Compound & Space group & System & Functional & Strain energy [meV per atom] & Uniaxial stress (tension positive) [GPa] \\
\hline
Pb$_8$Cd$_2$S$_5$Te$_5$ & Cm & +2% [100] uniaxial strain & SevenNet-0 (machine-learned potential) & 1.361 & 0.741 \\